DFT results

CaxPb1−xZrO3 (x = 0.5)–SrxCa1−xSnO3 (x = 0.5) heterointerface on a (001) Sr0.5Ca0.5SnO3 substrate | a dielectric-dependent hybrid with spin–orbit coupling (remark: this method failed a lab check: barrier for electrons) | Ec(Sr0.5Ca0.5SnO3) - Ec(Ca0.5Pb0.5ZrO3): -1.452 eV
Si1−xGex (x = 0.8125)–Si1−xGex (x = 0.5) heterointerface on a (001) Si0.5Ge0.5 substrate | HSE06 with spin–orbit coupling | Ec(Si0.5Ge0.5) - Ec(Si0.1875Ge0.8125): -0.173 eV | Ev(Si0.1875Ge0.8125) - Ev(Si0.5Ge0.5): 0.329 eV | calculated Eg(Si0.1875Ge0.8125): 0.812 eV | calculated Eg(Si0.5Ge0.5): 0.968 eV